First-principles data

When Ga replacing Mg (Ga(Mg)) in MgO [Fm-3m] (net charge +1 per defect, number density 1 x 10^20/cm^3, scattering by free charge carriers excluded) is calculated with HSE06 (partly with r2SCAN force constants) + T-matrix and Boltzmann transport (remark: the same calculation in r2SCAN missed its lab check on dopants that give free carriers), the lattice thermal conductivity at 300 K with defect scattering from the mass difference only is 46.5 W/m-K. We ran r2SCAN + T-matrix and Boltzmann transport on Ti replacing Ga (Ti(Ga)) in ZnInGaO4 [R3m] (ordered cell, defect charge +1, defect density 1e20 cm⁻³, scattering by free carriers not included) (remark: this method missed its lab check on dopants that give free carriers; the defect's scattering is probably a little low; the real, disordered material conducts heat much less well) and found that its lattice thermal conductivity perpendicular to the c axis at 300 K is 26.5 W/m-K and its κ_ph(300 K) along c is 19.3 W/m-K. When Cr replacing B (Cr(B)) in cubic BAs (charge state +1, 2 unpaired electrons, free-carrier scattering neglected, defect concentration 1 × 10²⁰ cm⁻³) is calculated with r2SCAN + T-matrix and Boltzmann transport (remark: this method missed its lab check on dopants that give free carriers; leaves out scattering by the defect's spin or reorientation), the lattice thermal conductivity at 300 K with a boundary scattering length of 20 nm is 17.2 W/m-K, the lattice thermal conductivity at 300 K with a boundary scattering length of 100 nm is 41.5 W/m-K and the lattice thermal conductivity at 300 K with a boundary scattering length of 1000 nm is 73.4 W/m-K. When Si replacing N (Si(N)) in c-BN (net charge -1 per defect, number density 1 x 10^20/cm^3, scattering by free charge carriers excluded) is calculated with r2SCAN + T-matrix and Boltzmann transport (remark: this method missed its lab check on dopants that give free carriers), the lattice thermal conductivity at 300 K with defect scattering from the mass difference only is 585 W/m-K. When Ru replacing C (Ru(C)) in 4H-SiC [P63mc] (polytype 4H, C_k site, neutral charge state, directional average) is calculated with r2SCAN + T-matrix and Boltzmann transport (remark: this method missed its lab check), the κ_L at 300 K with 1 × 10¹⁷ defects/cm³ is 424 W/m-K, the phononic thermal conductivity at 300 K with 1 × 10¹⁸ defects per cubic centimeter is 405 W/m-K, the κ_ph (T = 300 K, n_def = 1 × 10¹⁹ cm⁻³) is 326 W/m-K and the 300 K lattice thermal conductivity at a defect density of 1E20 cm-3 is 157 W/m-K. When Ta on In's site in zinc-blende InP [F-43m] (charge +2, no free-carrier scattering, 1e20 defects/cm³) is calculated with r2SCAN + T-matrix and Boltzmann transport (remark: this method missed its lab check on dopants that give free carriers), the lattice thermal conductivity at 300 K with defect scattering from the mass difference only is 34.4 W/m-K. When Ni on Sn's site in rutile SnO2 [P42/mnm] (neutral, 1e20 defects/cm³, averaged over directions) is calculated with r2SCAN + T-matrix and Boltzmann transport (remark: this method missed its lab check), the lattice thermal conductivity at 300 K with defect scattering from the mass difference only is 42.9 W/m-K and the lattice thermal conductivity at 300 K with defect scattering from force-constant changes only is 40.4 W/m-K. We ran PBEsol (partly with r2SCAN force constants) + T-matrix and Boltzmann transport on P replacing In (P(In)) in bixbyite In2O3 [Ia-3] (In site with C2 symmetry, charge state +2, free-carrier scattering neglected) (remark: the same calculation in r2SCAN missed its lab check on dopants that give free carriers; the defect's scattering is probably a little low) and found that its κ_L at 300 K with 1 × 10¹⁷ defects/cm³ is 12.8 W/m-K, its phononic thermal conductivity at 300 K with 1 × 10¹⁸ defects per cubic centimeter is 12.7 W/m-K, its κ_ph (T = 300 K, n_def = 1 × 10¹⁹ cm⁻³) is 11.7 W/m-K and its 300 K lattice thermal conductivity at a defect density of 1E20 cm-3 is 8.01 W/m-K. When Cl replacing O (Cl(O)) in wurtzite BeO (net charge +1 per defect, number density 1 x 10^20/cm^3, scattering by free charge carriers excluded) is calculated with r2SCAN + T-matrix and Boltzmann transport (remark: this method missed its lab check on dopants that give free carriers; the defect's scattering is probably a little low), the lattice thermal conductivity perpendicular to the c axis at 300 K is 193 W/m-K and the κ_ph(300 K) along c is 196 W/m-K. We ran PBEsol (partly with r2SCAN force constants) + T-matrix and Boltzmann transport on Sb replacing B (Sb(B)) in c-BP (electrically neutral) (remark: the same calculation in r2SCAN missed its lab check; rough, as its electronic state depends on the k-points) and found that its κ_L at 300 K with 1 × 10¹⁷ defects/cm³ is 491 W/m-K, its phononic thermal conductivity at 300 K with 1 × 10¹⁸ defects per cubic centimeter is 464 W/m-K, its κ_ph (T = 300 K, n_def = 1 × 10¹⁹ cm⁻³) is 343 W/m-K and its 300 K lattice thermal conductivity at a defect density of 1E20 cm-3 is 128 W/m-K. We ran HSE06 (partly with r2SCAN force constants) + T-matrix and Boltzmann transport on Fe at an interstitial site (Fe(i)) in wurtzite AlN [P63mc] (charge state 0, 2 unpaired spins, isotropic average) (remark: the same calculation in r2SCAN missed its lab check; leaves out scattering by the defect's spin or reorientation) and found that its κ_L at 300 K with 1 × 10¹⁷ defects/cm³ is 339 W/m-K, its phononic thermal conductivity at 300 K with 1 × 10¹⁸ defects per cubic centimeter is 330 W/m-K, its κ_ph (T = 300 K, n_def = 1 × 10¹⁹ cm⁻³) is 274 W/m-K, its 300 K lattice thermal conductivity at a defect density of 1E20 cm-3 is 143 W/m-K and its k_L (300 K, defect conc. 1e21 cm⁻³) is 48.2 W/m-K. When Ta on a lattice site (Ta(Ge)) in diamond-cubic Ge [Fd-3m] (-1 charge state with 2 unpaired e⁻, excluding scattering by free carriers) is calculated with HSE06 (partly with r2SCAN force constants) + T-matrix and Boltzmann transport (remark: the same calculation in r2SCAN missed its lab check on dopants that give free carriers; leaves out scattering by the defect's spin or reorientation; from a small supercell, whose images affect the defect strongly), the κ_L at 300 K with 1 × 10¹⁷ defects/cm³ is 66.3 W/m-K, the phononic thermal conductivity at 300 K with 1 × 10¹⁸ defects per cubic centimeter is 64.8 W/m-K, the κ_ph (T = 300 K, n_def = 1 × 10¹⁹ cm⁻³) is 56.4 W/m-K, the 300 K lattice thermal conductivity at a defect density of 1E20 cm-3 is 35.6 W/m-K and the k_L (300 K, defect conc. 1e21 cm⁻³) is 13.7 W/m-K.